Computed values

arsenic-doped CdTe (F-43m) with a dopant concentration of 4.5×10²⁰ atoms/cm³ (3.12% of the tellurium replaced), without spin-orbit coupling, r2SCAN+rVV10 cell size and shape kept as before doping, periodically spaced neutral dopants by LAK on r2SCAN geometries (remark: the same calculation in HSE06 missed its lab check) -> rise of the absorption edge 0.178 eV, optical effective mass of the holes 0.632 m_e, unscreened plasma energy 0.993 eV
MgZnO₂ (Pmc2₁) with 3.12% Sb on the Zn site, 6.6×10²⁰ Sb atoms/cm³, ordered alloy, periodic neutral dopants, undoped r2SCAN lattice, site symmetry m, no SOC by LAK on r2SCAN geometries (remark: the same calculation in HSE06 missed its lab check; another form is close in energy, and other methods may prefer it) -> rise of the absorption edge (undoped host with as many electrons in rigid bands) 0.746 eV, optical effective mass (undoped host with as many electrons in rigid bands) 0.441 m_e, unscreened plasma energy (undoped host with as many electrons in rigid bands) 1.44 eV
Sb_Zn-doped Zn₂SnO₄ (P₄₁₂₂) at 12.5% site fraction, 3.1×10²¹ Sb/cm³, uncharged dopants in a regular array, each next to 4 oxygen atoms, r2SCAN lattice as before doping, point symmetry 2 at the dopant, SOC ignored by TASK on r2SCAN geometries (remark: the same calculation in HSE06 missed its lab check) -> rise of the absorption edge (undoped host with as many electrons in rigid bands) 1.800 eV, optical effective mass (undoped host with as many electrons in rigid bands) 0.619 m_e, unscreened plasma energy (undoped host with as many electrons in rigid bands) 2.62 eV
copper-doped ZnTe (F-43m) with a dopant concentration of 5.6×10²⁰ atoms/cm³ (3.12% of the zinc replaced), without spin-orbit coupling, r2SCAN+rVV10 cell size and shape kept as before doping, periodically spaced neutral dopants by LAK on r2SCAN geometries (remark: the same calculation in HSE06 missed its lab check) -> rise of the absorption edge (undoped host with as many holes in rigid bands) 0.291 eV, optical effective mass (undoped host with as many holes in rigid bands) 0.528 m_e, unscreened plasma energy (undoped host with as many holes in rigid bands) 1.21 eV
InGaZnO₄:Ta (R3m) at a doping concentration of 4.9×10²⁰ cm⁻³ (4% of Ga replaced), gallium and zinc occupying different crystal layers, neutral dopant superlattice, r2SCAN cell parameters of the undoped host, SOC excluded by DFT (r2SCAN) (remark: the same calculation in HSE06 missed its lab check) -> rise of the absorption edge (undoped host with as many electrons in rigid bands) 1.141 eV, optical effective mass (undoped host with as many electrons in rigid bands) 0.415 m_e, unscreened plasma energy (undoped host with as many electrons in rigid bands) 1.81 eV